According to GGA-PBEsol, vanadium at the tin position (next to 6 Se) in a sheet of ordered SnSe1.5S0.5 (1 in 12) has a maximum site-projected spin moment of 1.054 Bohr magnetons.
According to vdW-DF2, Al1 Ga1 O6 V2 (space group R3, rhombohedral) (remark: doubtful) has an electronic DOS in a window of about ±0.4 eV centered on the Fermi energy of 0.369 states/eV per atom and a spin polarization around the Fermi energy of 99.53 %.
At the PET-OMat-S (machine-learned potential) level, Ge2 Pd1 Pt1(010) (space group Pmn21, orthorhombic) (11.4 Å film) shows a γ_surf of 1.16 J/m².
At the PET-OMat-S+D3(BJ) (machine-learned potential) level, a neutral copper-site vacancy in Cl1 Cu3 S3 Te1 (space group R3m, rhombohedral) (32-atom cell, from the pure elements) shows a defect formation enthalpy ΔH_f of 0.37 eV.
According to GGA-PBEsol, a 2D form of ordered Sn0.5Ge0.5Se (space group P21/m, monoclinic) (1 layer) has an ionization energy of 4.87 eV.
At the LDA level, LaCu2Ni3 (space group P6/mmm) shows an E_f of -0.21 eV/atom. In experiments on it, the formation enthalpy is -128.3 kJ/mol (298 K).
According to GGA-PBEsol, ordered Cd0.4Zn0.6S(11-20) (space group R3m, rhombohedral) (5.9 Å film) has an average nearest-neighbor distance of 2.312 Å, a distance between the top and bottom atomic planes of the slab of 4.391 Å and a minimum distance between any two atoms of 2.246 Å.
According to PBE+D3(BJ), a neutral tin-site vacancy in a sheet of O1 Sn1 (36-atom cell, O-rich) (remark: doubtful: it includes the strain energy of another functional's geometry) has a defect formation enthalpy ΔH_f of 1.27 eV.
At the r²SCAN level, S6 Sn2 Ti1 (space group C2/m, monoclinic) shows a harmonic mean of the directional hole effective masses of 0.511 mₑ.
At the r2SCAN+D3(BJ) level, arsenic at the sulfur position (site 2 of 3) in ordered SnS1.5Te0.5 (space group P3m1, trigonal) (1 in 12) shows a ΔE_sub of 1.58 eV.
According to GGA-PBE, Hf2 N3 Ti1(010) (space group Immm, orthorhombic) (4.5 Å film) has an average nearest-neighbor distance of 2.177 Å, a distance between the top and bottom atomic planes of the slab of 2.541 Å and a minimum distance between any two atoms of 2.173 Å.
According to PET-OMat-S (machine-learned potential), Ge1 Si5 (space group C2/m, monoclinic) has an E_f of 0.02 eV/atom.
According to RPBE, ordered Sn0.1Si0.4Ge0.5 (space group Cm, monoclinic) has a calculated maximum bandgap in the neighbourhood of the Fermi energy of 0.335 eV and a calculated HOMO-LUMO gap of 0.335 eV.
At the PET-OMat-S+D3(BJ) (machine-learned potential) level, InGa2Al2N5 (space group Cm) shows a polycrystalline P-wave velocity of 7.545 km s⁻¹, a transverse wave speed c_T in a polycrystalline solid of 4.290 km s⁻¹ and a Debye temperature from elastic wave velocities of 623.8 K.
At the GGA-PBEsol level, C1 Ge3 Si4 (space group Cm, monoclinic) shows a calculated energy gap of 0.00 eV.
According to HSE06, As2 In3 P1(100) (space group Imm2, orthorhombic) (4.3 Å film) has an ionization energy of 5.57 eV.